Computed values

compound & space group & system & method & remark & result \\
\hline
LaAu4 & I4/mmm & - & DFT-PBEsol & - & bulk modulus 115 GPa \\
Ni₉MoTi₂ & P4/mmm, No. 123 & neutral Ni antisite on the Ti site (Ni_Ti), 48-atom cell, from the pure elements & PET-OMat-S (machine-learned potential) & - & defect formation energy 1.16 eV \\
Ni₂CoW₂Si₄ & Imm2, No. 44 & - & LAK & doubtful: it includes the strain energy of another functional's geometry & energy of formation 0.15 eV per atom \\
BaAlSiF & P4/nmm & (101) surface, 11.5 Å film & DFT (r2SCAN) & - & surface energy 0.67 J/m² \\
Al₆Cu₃Co & P3m1, No. 156 & (112̄0) facet, 8.1 Å film & HISS & - & calculated band gap 0.00 eV \\
AlBN₂ & Pc, No. 7 & (010) facet, 11.3 Å film & TM & doubtful: it includes the strain energy of another functional's geometry & surface energy 2.47 J/m² \\
CoIrSb2P2 & Pc & - & hybrid DFT (HSE06) & - & volume 17.2 Å³ per atom \\
PbO₂ & C2/m, No. 12 & (100) facet, 7.8 Å film & TM & - & ionization potential 7.50 eV \\
RhSbS & P2₁3, No. 198 & (001) facet, 9.0 Å film & DFT (r2SCAN) & - & surface energy 1.05 J/m² \\
AlZn₂SrSi & I4mm, No. 107 & - & hybrid DFT (HSE06) & - & density of states within about 0.2 eV of the Fermi level 0.197 states/eV per atom \\
SnMnS₄ & - & neutral Sn vacancy (V_Sn) in a sheet, 36-atom cell & PBEsol+DMFT & - & largest lasting moment of a d shell in the paramagnet 3.348 μB; largest instantaneous moment of a d shell 3.563 μB \\
Li₂Cr₉Si₁₆ & P1, No. 1 & close pair & r2SCAN+rVV10 & doubtful: it includes the strain energy of another functional's geometry & interaction energy of the pair (negative for attraction) 0.045 eV \\